Simulation summary

compound & space group & case & functional & remark & DOS near E$_{F}$ (about ±0.2 eV) [states/eV per atom] \\
\hline
Ag$_{5}$Au$_{4}$In & C2/m & (100) surface plane, 14.5 Å film & HSE12 & - & 0.244 \\
Ni$_{8}$PtV$_{2}$ & C2/m & (100) surface plane, 12.4 Å film & r2SCAN meta-GGA & - & 1.114 \\
Sn2Te2Se & R-3m & sheet, 1 layer & rVV10 & doubtful: the k-mesh, or the interpolation on it, may be too coarse & 0.586 \\
Cu$_{4}$RhZn$_{5}$ & P4/mmm & - & r2SCAN meta-GGA & - & 0.261 \\